Simulation summary

r²SCAN run on a-InGaZnO4 (cooling rate 270 K/ps), Zn atom (bonded to 4 O; 3.81 Å from the defect) at interstitial H (charge +1; as a hydroxyl; nearest metals Ga at 2.5 Å, In at 2.7 Å, Zn at 3.0 Å, In at 3.2 Å and Ga at 3.6 Å) (remark: not checked against measurements; a learned potential made the glass; without the cell's charged background, about 0.2 eV higher per unit of positive charge; with the core hole its sign may differ) finished: initial-state Zn 1s binding energy relative to the average for zinc in the defect-free film = -0.15 eV, initial-state Zn 1s core-level binding energy shift relative to the same atom in the defect-free structure = 0.02 eV
transition-state theory on ωB97M-V//r2SCAN+rVV10 run on amorphous SiO2 with 4.1×10¹⁴ OH/cm², H2 adsorbed on a full inhibitor layer of acetic acid (bound by AcOH + OH* → C2H3O2* + H2O; 3.4 per nm²), supercell area 1.45 nm², p_gas = 10 Pa (remark: r2SCAN+rVV10 missed its lab check on layers' densities and losses; one patch of a glass that a learned potential made; the slab has a lower form) finished: log10 θ_eq of the intact molecule at 250 °C, neglecting reactions = -7.4
r2SCAN+rVV10 run on AlCl3 adsorbed on GaN(0001), with H on three in four of the top Ga atoms, coverage 0.95 per nm², intact (remark: not checked against measurements; partly dissociated, with a bond stretched by over 18%; the slab has an unscreened polarization field; a bond of the surface opens) finished: adsorption energy relative to ½ Al2Cl6 = -1.63 eV
r²SCAN run on zinc-blende Si0.5Ge0.5 in F-43m, complex formed by fluorine at an interstitial site and a vacant silicon site, chemically ordered alloy, total spin moment of 1 μ_B in the 0 charge state and 2 μ_B in the -1 charge state (remark: the same atoms are lower as another defect; the spin is unsure; such barriers missed their lab check, and real ones can be far lower) finished: Marcus electron-capture barrier, q = 0 = 0.21 eV, Marcus activation energy for hole capture by the defect in charge state -1 = 0.30 eV